optB86b-vdW on r²SCAN geometries run on Al3Ni2 (space group P-3m1), lithium impurity atoms dissolved, chemical potentials bounded by the elemental phases or spontaneous vacancy formation, competing compounds not considered (remark: the same calculation in r2SCAN missed its lab check; this route is in doubt) finished: equilibrium activation energy of diffusion by Ni vacancies, from its most stable site (Ni-rich) = 5.59 eV, equilibrium activation energy of diffusion by Al vacancies, from its most stable site (Ni-rich) = 2.57 eV, equilibrium activation energy of diffusion by Ni vacancies, from its most stable site (Al-rich) = 2.75 eV, equilibrium activation energy of diffusion by Al vacancies, from its most stable site (Al-rich) = 4.87 eV
r²SCAN+rVV10 run on unsupported (100) nanosheet comprising 8 cationic layers of t-HfO2 (P42/nmc), indexing cell: 3.6 × 3.6 × 5.2 Å, surface substitution: O → 2 F, count on each face: 1 per 37 Å² cell (remark: not checked against measurements; it may have no barrier to the lower form; only metastable; the k-mesh can miss a band edge) finished: ionisation energy (mean of both faces) = 8.26 eV, electron affinity (mean of both faces) = 3.38 eV
rev-vdW-DF2 run on reaction Cu(P(CH3)3)(acac)* → Cu(CH3C(O)CHC(CH2)O)(P(CH3)3)* + H* on Al-terminated θ-CuAl2(001) precovered with 5.5 C2H5 per nm², 1.83 nm² cell, acac: acetylacetonate (remark: the surface itself rearranges; the layer rearranges into a higher form than its reference, and a lower one may exist) finished: C-H distance in the transition state (breaking bond) = 1.60 Å, magnitude of the transition state's imaginary frequency (rigid slab) = 1220 cm-1, net Bader charge on the adsorbate in the transition state = -3.25 e, zero-point correction to the forward barrier = -0.14 eV
PBEsol on rescaled r²SCAN geometries run on PdSi (space group Pnma), freestanding 0.64-nm-diameter nanowire oriented along the [100] direction, modeled as a periodic Pd6Si6 cell of 12 atoms finished: density of states at the Fermi level (broadened, with the Fermi level inside its gap) = 0.579 states/(eV atom)
r²SCAN + one-dimensional multiphonon theory with HSE06 coupling run on alpha-Al2O3 (space group R-3c), La substitutional on Al, M_tot = 1 μ_B at q = +1, M_tot = 0 μ_B at q = 0 (remark: from an extrapolated curve; near or past the s-wave limit, so it only shows fast capture; such values missed their lab check badly, and real capture can be far faster) finished: direct multiphonon capture cross-section at 300 K (hole capture at charge 0) = 6.7e-15 cm²
LAK on r²SCAN geometries run on a-InGaZnO (In:Ga:Zn = 2:3:1), Zn atom (bonded to 4 O; 3.49 Å from the defect) at an O vacancy (charge 0; the missing O was bonded to 1 In and 2 Ga; nearest metals In at 1.3 Å, Ga at 1.8 Å, Ga at 2.4 Å, In at 3.3 Å and Zn at 3.5 Å) (remark: such values missed their lab check; a learned potential made the glass) finished: quadrupole coupling C_Q of ⁶⁷Zn = 16.2 MHz
DFT-r2SCAN run on V_O near the HfO2/Ge(001) interface, 2.3 Å into the amorphous HfO2 from interface 2, the lower (001) face of Ge against HfO2, at a site bonded to 3 Hf, Fermi level at the VBM of Ge, against O2 molecules (remark: one site in one model; a lower structure may be missing; not checked against measurements) finished: formation energy (charge +2) = 2.22 eV
G0W0@ωB97X-D3(BJ)//ωB97X-D3(BJ) run on gaseous BBr3(SMe2), name: tribromo(dimethyl sulfide)boron finished: binding energy of occupied level 7 (counted from the highest, with levels of like energy grouped) = 13.9 eV, binding energy of occupied level 8 (counted from the highest, with levels of like energy grouped) = 14.3 eV, binding energy of occupied level 9 (counted from the highest, with levels of like energy grouped) = 15.7 eV, binding energy of occupied level 10 (counted from the highest, with levels of like energy grouped) = 16.1 eV, binding energy of occupied level 11 (counted from the highest, with levels of like energy grouped) = 16.6 eV, binding energy of occupied level 12 (counted from the highest, with levels of like energy grouped) = 17.3 eV
r²SCAN + harmonic transition-state theory run on SiO2 on strained Si0.5Ge0.5(001), lattice-matched in-plane to Si, Si dangling bond (backed by two Si and one Ge, a centre of the Pb family) near the interface, 0.9 Å into the Si0.5Ge0.5 from interface 1, total charge 0, reaction: Si-H + H2O → Si-OH + H2 (remark: one path at one site in one model; the reactants have a lower arrangement; only H's modes are counted; no tunnelling; not checked against measurements) finished: kinetic isotope effect on the forward rate, hydrogen over deuterium (at 125 °C) = 4.5, kinetic isotope effect on the forward rate, hydrogen over deuterium (at 400 °C) = 2.6
HSE06 on r²SCAN geometries run on NH2/NH-terminated amorphous Si3N4 after structural rearrangement, recoil ejection of N from the surface, T = 0 K, cell area A = 1.16 nm², outward recoil ⊥ surface, N bound to 3 substrate Si atoms, height −2.80 Å relative to the topmost atom (remark: not checked against measurements; a learned potential made the glass) finished: frozen-atom removal energy (to take neutral N far away with every atom frozen) = 9.78 eV
DD-PBE0 on HSE06 geometries run on α-quartz SiO2 (space group P3_221), Tc substitutional on Si, charge +1, spin 1, about C2 symmetry, nucleus: Tc with 4 O at 1.80 Å, part of the defect and with the most spin (remark: transition-metal guests' couplings missed their lab check; the orbital term is left out, and may be large) finished: axial ⁹⁹Tc hyperfine coupling b (A∥ = a + 2b) = -8.15 MHz
binary-encounter-Bethe (BEB) theory on G0W0 levels//ωB97X-D3(BJ) run on gaseous PH2(tBu), name: (tert-butyl)phosphine (remark: not checked against measurements) finished: electron energy at the peak of the ionization cross section = 68 eV
HSE06 ΔSCF on r²SCAN geometries run on AlN, Zr substitutional on Al neighboring the H interstitial, charge 0, atom: N with 4 Al at 1.91 to 1.95 Å and 1 Zr at 2.92 Å, 2.9 Å from the defect (remark: such values missed their lab check) finished: core-level N 1s binding-energy shift (relative to the perfect crystal) = 0.37 eV
r²SCAN+rVV10 run on hydrogen-passivated Si0.5Ge0.5(100)-2×1 surface with a single H bonded to every dimer atom, etch step (*Si)2(*SiH)Ge(OH) + H2O(g) + H2O(g) → (*Si)2Ge(OH)2 + *SiH2 + H2O(g) (H2O breaking the Ge-Si dimer bond, with a second H2O as the proton's relay), 1.22 nm² slab cell, reaction at the Ge with starting bonds of 1.81 Å to O and 2.40, 2.41 and 2.46 Å to Si, of which the 2.46 Å one is cleaved (remark: one random arrangement of the alloy; the saddle may be that of another motion) finished: zero-point correction to the activation barrier (from the adsorbed state) = -0.05 eV, zero-point correction to the transition-state energy (relative to the separated reactants) = 0.15 eV
r²SCAN+rVV10 run on acetylacetone (enol) adsorbed on Pt(111), with a quarter layer of O in fcc hollows (2×2), undissociated, 0.94 molecules/nm² (remark: a bond of the surface opens) finished: shortest bond from adsorbate O to surface Pt = 2.16 Å, shortest bond from adsorbate C to surface Pt = 2.09 Å, shortest bond from adsorbate C to surface O = 1.35 Å
PBE0-D3(BJ)//ωB97X-D3(BJ) run on gas-phase dissociation ScCl3(NMe3) → ScCl3 + NMe3 (remark: not checked against measurements) finished: bond dissociation energy at 0 K = 1.82 eV